First-principles data

- La6Ru2Zn [C2/m], (010) surface, 5.2 Å film: DFT (r2SCAN) E_vac − E_F 2.61 eV
- CsTcCl6 [R-3m], Ba substituting for Cs, 1 in 4: DFT (r2SCAN) a-axis length 6.637 Å, lattice constant c 18.19 Å, average distance from the impurity site to the 12 nearest atoms 3.668 Å, relative change in volume per atom -3.384 %
- PtPdTe2Se2 [P21/c], (010) surface, 16.3 Å film: DFT (r2SCAN) specific surface energy 0.33 J m-2
- monoclinic Bi2Cl2MgMnS4 [C2/m], (010) surface plane, 7.7 Å film: DFT (r2SCAN) (remark: not the ground state) ionization energy 5.58 eV
- V6PtIn [Pm-3], Pd substituting for Pt, 1 in 4: DFT-PBEsol substitution energy 1.28 eV
- AgAlO2 [I-42d], (110) surface, 7.0 Å film: TASK ionization energy 5.63 eV
- NaAgF2 [P63/mmc], Cd substituting for Na, 1 in 8: DFT (r2SCAN) (remark: doubtful: two programs disagree under PBEsol) average distance from the impurity site to the 6 nearest atoms 2.255 Å
- RbNa2Bi [Pmmn], (010) surface, 10.8 Å film: r2SCAN+rVV10 E_vac − E_CBM 2.36 eV